monolayer WS₂, one impact of a neutral 5 eV Cl atom, incidence along the surface normal, lateral distance 0.49 Å to an S at the top and 1.42 Å to a W 1.6 Å below the top, slab temperature 0 K; RPBE molecular dynamics (remark: not checked against measurements; one trajectory, not a mean); final kinetic energy of the scattered Cl atom 1.33 eV; reflected Cl energy as a percentage of its incident energy 26.7 %